{"compound": "C2H5-precovered Mo(110) (3.6 C2H5 per nm²) with adsorbed MoF5", "system": "1.12 nm² of surface per periodic cell", "method": "rev-vdW-DF2", "remark": "it may split as it lands", "shortest bond from adsorbate Mo to surface Mo [Å]": 2.61, "shortest bond from adsorbate F to surface Mo [Å]": 2.16, "longest Mo-F bond length within the adsorbate [Å]": 2.07}